First-principles data

Ag₂TeS(100) surface (#36) (slab thickness = 8.9 Å) was studied in DFT-PBEsol, where its electron affinity equals 4.1 eV.

A neutral Se vacancy (5-fold site) in CsScUSe5 (Cmcm) (32-atom cell) was studied in DFT-PBEsol, where its density of states within about 0.4 eV of the Fermi level equals 0.814 states/eV per atom, its spin polarisation near the Fermi level equals 94.23 %, its net spin moment of the cell equals 8 μB and its largest spin moment on one atom equals 1.869 μB.

Within DFT-PBEsol, lithium on the copper site (Li_Cu) in HfCuSn (#157) (1 of 9 replaced) is found to have a substitution energy of -0.4 eV.

SrLa₄Se₅ (#139) was studied in r2SCAN+D3(BJ), where its density of states within about 0.2 eV of the Fermi level equals 0.526 states/eV per atom.

Within DFT-HSE06, the neutral hydrogen interstitial (Hᵢ) in K₂Sb₂SeTe₃ (#1) (relative to the pure elements, supercell of 32 atoms) (remark: doubtful: it includes the strain energy of another functional's geometry) is found to have a defect formation energy of 1.3 eV.

Within DFT-HSE06, InAl₄P₅ (#82) is found to have a lattice constant a of 8.778 Å, a lattice constant c of 5.558 Å, a density of 2.928 g/cm³, a mean distance to the nearest neighbour of 2.387 Å and a shortest distance between two atoms of 2.368 Å.

A slab cut parallel to the (101̄0) plane of MgLaCu₂ (thickness ≈ 8 Å) was studied in DFT (LDA), where its work function equals 3.3 eV.

Within DFT-r2SCAN, YNb₂Ru₃ (#123) is found to have a density of states within about 0.2 eV of the Fermi level of 0.780 states/eV per atom.

KGeNO(100) surface (#29) (slab thickness = 11.5 Å) was studied in DFT-PBEsol, where its surface energy equals 0.9 J/m2.

A neutral Ge interstitial in Ge11Si (P1) (36-atom cell, Ge-rich) was studied in DFT-HSE06 (remark: doubtful: it includes the strain energy of another functional's geometry), where its defect formation energy equals 4.7 eV.

Within DFT (LDA), zirconium on the aluminum site (Zr_Al) (site 1 of 2) in SrAl₄O₇ (strontium dialuminate) (#15) (1 of 8 replaced) is found to have a net spin moment of the cell of 0.945 μB.

Within HSE06@PBE, a sheet of BiSbSTe2 (Cm) (2 layers) is found to have a calculated smallest direct gap of 0.816 eV.

Rb6Na2Au4Bi3Sb (Cm) was studied in DFT-PBEsol, where its volume equals 35 Å³/atom.

The (10-10) surface of Ca3Ag3As2Sb (P-62m) (6.2 Å film) was studied in DFT-r2SCAN (remark: doubtful), where its work function equals 2.6 eV.

Within DFT (LDA), a neutral Cu interstitial in CuMnTe2 (P-4m2) (32-atom cell, from the pure elements) (remark: doubtful: it includes the strain energy of another functional's geometry) is found to have a defect formation energy of -0.1 eV.

The (101) surface of TiRh5Ga4 (P4/mmm) (11.5 Å film) was studied in DFT-r2SCAN, where its density of states within about 0.2 eV of the Fermi level equals 0.501 states/eV per atom.

A slab cut parallel to the (010) plane of AuAsTe (approximately 8 Å thick, indexed in the ordered unit cell, with Bi on the outermost As sites) was studied in DFT-HSE06, where its work function equals 4.3 eV.

The neutral oxygen interstitial (Oᵢ) in Ba₂HgPSb (#2) (relative to the pure elements, supercell of 30 atoms) was studied in MACE-MPA-0 (machine-learned potential), where its defect formation energy equals -3.0 eV.

Within DFT-r2SCAN, a neutral missing arsenic atom (v_As) (site 2 of 2) in Al₄NAs₃ (#5) (relative to the pure elements, supercell of 48 atoms) (remark: doubtful: it includes the strain energy of another functional's geometry) is found to have a defect formation energy of 1.7 eV.

Ni₃Au₂In₂(0001) surface (#166) (slab thickness = 6.7 Å) was studied in DFT-PBEsol, where its work function equals 4.7 eV.

Within r2SCAN+SOC, a neutral missing nitrogen atom (v_N) (2-fold site) in In₄Al₂N₃P₃ (#8) (relative to the pure elements, supercell of 36 atoms) (remark: doubtful: it includes the strain energy of another functional's geometry) is found to have a defect formation energy of 2.5 eV.

Sc3Ge2 (R-3) was studied in DFT-PBEsol, where its density of states within about 0.4 eV of the Fermi level equals 0.789 states/eV per atom.

A neutral missing titanium atom (v_Ti) (6-fold site) in Ti₁₀PtSb₅ (#97) (relative to the pure elements, supercell of 32 atoms) was studied in DFT (LDA) (remark: doubtful: it includes the strain energy of another functional's geometry), where its defect formation energy equals 2.1 eV.

Within DFT-PBEsol, MgAgBi (#216) is found to have a lowest optical phonon at the zone centre (negative if imaginary) of 118.0 cm⁻¹.

Within DFT-HSE06, the neutral copper interstitial (Cuᵢ) in Ga₃Al₄P₆As (#160) (relative to the pure elements, supercell of 56 atoms) (remark: doubtful: it includes the strain energy of another functional's geometry) is found to have a defect formation energy of 2.1 eV.

Within DFT-PBEsol, copper on the zinc site (Cu_Zn) (site 4 of 4) in Mg₄Zn₄S₅Se₃ (#156) (1 of 12 replaced) (remark: doubtful: the moment doesn't fit the electron count, so bands are partly filled on this k-mesh) is found to have a net spin moment of the cell of 0.556 μB and a largest spin moment on one atom of 0.169 μB.

Carbon on the boron site (C_B) in Fe₇B₃ (#186) (1 of 12 replaced) was studied in DFT-r2SCAN (remark: doubtful: it includes the strain energy of another functional's geometry), where its substitution energy equals 1.1 eV.

Within PET-MAD-S 1.6 (machine-learned potential), lutetium on the lanthanum site (Lu_La) in CsLaSTe (#160) (1 of 13 replaced) is found to have a substitution energy of 0.9 eV.

Within rVV10, InPbClI₂ (#63) is found to have a hole mass (harmonic mean over directions) of 0.596 m_e, a shear modulus (Hill average) of 8.11 GPa, a Young's modulus (Hill average) of 21.74 GPa and a Poisson's ratio (Hill average) of 0.340.

The neutral lithium interstitial (Liᵢ) in PbCdZn₆Se₈ (#111) (relative to the pure elements, supercell of 32 atoms) was studied in r2SCAN+SOC (remark: doubtful: it includes the strain energy of another functional's geometry), where its defect formation energy equals 0.1 eV.

The (100) surface of V2Pd (P4/nmm) (4.4 Å film) was studied in DFT-r2SCAN, where its calculated band gap equals 0.0 eV.

Within DFT-r2SCAN, Ba₃FeSb₂O₆ (#164) (remark: not the ground state) is found to have a volume of 17 Å³/atom.